## bare Al(111) surface, ordered monolayer of the thiol C7H8S (R-SH → RS* + ½ H2, R = benzyl), 4.15 molecules per nm², 2 per cell
rev-vdW-DF2 results
mean number of bonds to the surface: 2 per molecule
mean bond length from the molecule's S to the surface's Al: 2.44 Å